Simulation summary

RPBE//rev-vdW-DF2 run on SiO* on Ni/Si-terminated NiSi(111) (remark: the same calculation in rev-vdW-DF2 missed its lab check) finished: ΔE_ads (negative for stable adsorption) = -2.65 eV, E_f [H2O(g)/SiH4(g)/H2(g) reference] = -1.29 eV
optB88-vdW//r2SCAN+rVV10 run on bare W(110), reaction Mo(NtBu)2(NMe2)2 → Mo(NtBu)2(NMe2)* + NMe2* (Mo(NtBu)2(NMe2)2 = bis(tert-butylimido)bis(dimethylamido)molybdenum) at a full inhibitor layer of pyridine (bound by pyridine → C5H4N* + ½ H2; 4.7 per nm²), less one molecule per cell,, 1.48 nm² cell (remark: not checked against measurements; from a constrained structure, not a true saddle) finished: saddle-point energy relative to the isolated reactants = 1.90 eV, Ea from the adsorbed state = 3.14 eV, shift of the transition-state energy by the inhibitor, inhibited less uninhibited surface, each at its best site = 6.69 eV
r²SCAN run on GaN, H interstitial adjacent to a Ge atom occupying a Ga lattice site, net spin 1 μB at charge +1 and 0 μB at charge 0, in a metastable form at charge 0 (remark: one charge is never the lowest (negative U); the pair isn't bound at some charges; such values missed their lab check) finished: lattice relaxation energy in charge state +1, starting from the relaxed structure of charge state 0 = 0.78 eV, electron–phonon coupling strength (Huang–Rhys factor) in charge state +1, from the geometry of charge state 0 = 21, effective mode energy in charge state +1, one-dimensional +1/0 configuration coordinate = 33 meV, lattice relaxation energy in charge state 0, starting from the relaxed structure of charge state +1 = 0.70 eV, electron–phonon coupling strength (Huang–Rhys factor) in charge state 0, from the geometry of charge state +1 = 18, effective mode energy in charge state 0, one-dimensional +1/0 configuration coordinate = 34 meV
HSE06 run on InGaZnO4 (P2/m), N atom occupying an O lattice site adjacent to an Al atom occupying a Zn lattice site, Ga and Zn ordered in rows, charge +1, spin 1/2, on the O site with 2 Ga and 2 Zn at a mean 2.03 Å, about Cs symmetry, nucleus: N with 1 Al at 1.91 Å and 2 Ga at 1.96 to 1.97 Å, part of the defect and with the most spin finished: ¹⁴N principal hyperfine coupling constant (smallest in magnitude) = -8.32 MHz, nitrogen-14 hyperfine interaction tensor eigenvalue with the middle absolute value = -8.91 MHz, largest-magnitude principal value of the ¹⁴N hyperfine tensor = 110 MHz, core-polarization contribution to the ¹⁴N isotropic hyperfine coupling constant = -40.1 MHz